Calculated properties

Ti-substituted Pca2₁ Hf0.5Zr0.5O2, 6.25% of cation sites, (001) film, +1% biaxial strain, one Hf15Zr15Ti2O64 SQS by r²SCAN+rVV10 => mean Bader charge on Ti atoms 2.36 e, mean Bader charge on Hf atoms 2.73 e, mean Bader charge on Zr atoms 2.69 e, mean Bader charge on O atoms -1.34 e
ZrO2, tetragonal, S.G. P42/nmc, 6.25% of cation sites occupied by Ti, in-plane cell vectors of the polar phase's (111) plane scaled by +3% biaxial strain, own orientation of lowest energy, one special quasi-random Zr30Ti2O64 cell by r²SCAN+rVV10 (remark: the tetragonal cell is distorted, and is tetragonal only on average) => mean Bader charge on Ti atoms 2.35 e, mean Bader charge on Zr atoms 2.69 e, mean Bader charge on O atoms -1.33 e